arsenic diffusion along the coincidence-site-lattice interface between rhodium (111) and titanium-terminated TiN(111), matched at 16:13 surface cells, rotated by 13.9°, TiN strained by -0.4% and -0.4%
functional: DFT (PBEsol)
remark: the same calculation in r2SCAN missed its lab check; an idealized interface
migration barrier of the pair of substitutional As and a vacancy on Rh sites (along [-101]): 1.93 eV
migration barrier of the pair of substitutional As and a vacancy on Rh sites (along [1-21]): 1.93 eV